Simulation summary

SeZn, In_Zn–Li_Zn, defect charge of 0 by r²SCAN (remark: such values missed their lab check, which had only other elements) => initial-state Zn 2p binding-energy shift from the perfect crystal (mean over 2 atoms 5.2 Å from the defect's centre) -0.16 eV, initial-state Zn 2p binding-energy shift from the perfect crystal (mean over 2 atoms 5.3 Å from the defect's centre) -0.17 eV, initial-state Zn 2p binding-energy shift from the perfect crystal (one atom 5.9 Å from the defect's centre) -0.19 eV, initial-state Zn 2p binding-energy shift from the perfect crystal (one atom 6.1 Å from the defect's centre) 0.17 eV
OZn, Ag_Zn–Al_Zn, defect charge of 0 by r²SCAN (remark: such values missed their lab check, which had only other elements) => initial-state Zn 2p binding-energy shift from the perfect crystal (one atom 2.8 Å from the defect's centre) 0.09 eV, initial-state Zn 2p binding-energy shift from the perfect crystal (one atom 4.2 Å from the defect's centre) 0.27 eV, initial-state Zn 2p binding-energy shift from the perfect crystal (mean over 2 atoms 4.3 Å from the defect's centre, the lower in value of 2 sorts there) -0.16 eV, initial-state Zn 2p binding-energy shift from the perfect crystal (mean over 3 atoms 4.3 Å from the defect's centre, the higher in value of 2 sorts there) 0.26 eV, initial-state Zn 2p binding-energy shift from the perfect crystal (one atom 4.9 Å from the defect's centre) -0.21 eV